DFT results

[r²SCAN+rVV10] 2-atom Mo cluster on TiN(111), with a full layer of O in the places of the next N, and H on one O in three, most stable structure located, not reacted with the substrate (remark: this method missed its lab check; rests on an intact structure that is metastable against reacting with the surface; an idealized termination): E_b = [n E_adatom/slab − E_cluster/slab − (n − 1) E_slab]/n = 1.06 eV, adatom detachment energy (one atom, final state an isolated adatom) = 2.12 eV
[r²SCAN+rVV10] Ru_n cluster (n = 2) on Si(100)-(2×1) precovered with one NH2 + H pair per dimer, all NH2 on a single side of the dimer row, lowest-energy configuration found, surface reaction allowed (remark: this method missed its lab check; may include a change of the surface itself; an atom lies within the surface; it reacts with the surface, and a lower structure may well be missing): E_b = [n E_adatom/slab − E_cluster/slab − (n − 1) E_slab]/n = 0.05 eV